DFT results

According to DD-PBE0 on HSE06 geometries, a defect pair of a hydrogen interstitial and a gallium dopant on an aluminum site in alpha-Al2O3 [R-3c] (charge 0, spin 1/2, about C3 symmetry, nucleus: Al with 6 O at 1.85 to 1.99 Å, 2.79 Å from the atom with the most spin, mean of 6 alike) (remark: this charge is never the stable one) has an e²qQ/h of ²⁷Al of 1.93 MHz and a Voronoi spin population of the atom of -0.001 electrons.
According to r2SCAN on HSE06 geometries, a defect pair of a zirconium dopant on an aluminum site and a boron dopant on an aluminum site in wurtzite AlN (charge -1, spin 1, about Cs symmetry, nucleus: Al with 4 N at 1.90 to 1.91 Å, 2.97 Å from the atom with the most spin, mean of 2 alike) (remark: sensitive to the k-mesh) has an e²qQ/h of ²⁷Al of 3.70 MHz and a Voronoi spin population of the atom of 0.115 electrons.